| crystal | space group | method | result |
|---|---|---|---|
| tetragonal ScRu2Ge2 | I4/mmm | r2SCAN | imaginary part of the interband dielectric function at 3 eV 12; imaginary part of the interband dielectric function at 5 eV 9.6 |
| rhombohedral Li6SeO6 | R-3 | r2SCAN | V/N 8.8 Å³ per atom |